compound  system  theory  isotropic ¹⁴N hfcc [MHz]  nitrogen-14 anisotropic hyperfine parameter (A∥ − a)/2 [MHz]  ¹⁴N NQCC [MHz]  η_EFG  ∫(ρ↑ − ρ↓) dV over the atom's Voronoi cell [electrons]  spin-up minus spin-down s occupation in the atom's PAW sphere [electrons]
AlN  Li–Ca complex (Li_Al–Ca_Al), charge 0, spin 1/2, about C1 symmetry, nucleus: N with 4 Al at 1.88 to 1.90 Å, 3.49 Å from the atom with the most spin  HSE06  5.07  1.55  0.18  0.68  0.027  0.002